## Nb1 Sn2 Ta1 Y2 (#115)
HSE03 results
density of states within about 0.2 eV of the Fermi level: 0.865 states/eV per atom

## ReMoP2 (P63/mmc)
r²SCAN results
bulk modulus: 246 GPa

## scheelite-type CaMoO$_4$ (#88)
r²SCAN results
electron effective mass: 2.78 electron masses

## LiCuZnHfS4 (P222), -2% uniaxial strain along [010]
HSE06 results
volume: 20.6 Å³ per atom